Simulation summary

crystal	case	method	calculated gap between filled and empty levels [eV]
chalcopyrite cadmium germanium arsenide	iridium-for-germanium substitution (Ir_Ge), 1 in 8	PBEsol	0.000